{"compound": "SrGaAlSe₄", "space_group": "P4/nbm", "system": "(100) surface, 11.5 Å thick layer", "method": "DFT-PBEsol", "ionization energy [eV]": 5.99}
{"compound": "CsRbPtC2", "space_group": "P3m1", "system": "(11-20) surface, 11.0 Å film", "method": "HLE17", "ionization energy [eV]": 2.69}